Calculated properties

Compound & Symmetry & Method & G [GPa] & Tensile modulus [GPa] & Poisson's ratio & Crystallographic density D_x [g cm⁻³] & Inverse volume compressibility [GPa] & Universal anisotropy factor A_U \\
\hline
AgRh2S4 & Fd-3m & DFT-r2SCAN & 17.2 & 49.1 & 0.42 & 5.72 & 108 & 0.04 \\